First-principles data

1. monoclinic Tl3ReO5 in P21: r²SCAN shear modulus 8 GPa, Young's modulus 21 GPa
2. cubic Na2MoO4 in Fd-3m, ion: H, by: interstitial, directions: 3: a search for hops corrected in HSE06 (with a learned potential, which alone relaxed some or all structures) migration barrier for interstitial H in all three directions, by HSE06 0.20 eV